First-principles data

Crystal, Symmetry, Method, Remark, "Normalized volume derivative of the magnetic moment, (V/M)(dM/dV)", Bulk modulus of elasticity [GPa]
BaCa2, #71, r2SCAN meta-GGA, -, 1.24, 12.8
GdRu2Ge2, #139, r2SCAN meta-GGA, -, 0.02, 142
La7Y2, #162, r2SCAN meta-GGA, -, 2.16, 23.5
FeCuZn2, #123, r2SCAN meta-GGA, -, 0.70, 133
YSc2Mg3, #123, r2SCAN meta-GGA, -, 1.21, 48.6
ordered Zr0.5Ti1.5Ge, #107, r2SCAN meta-GGA, -, 1.44, 128
Tm2Fe3Si5, #128, r2SCAN meta-GGA, 4f moments left out, 7.47, 146
Zr2Mn3Si, #194, r2SCAN meta-GGA, -, 1.52, 86.8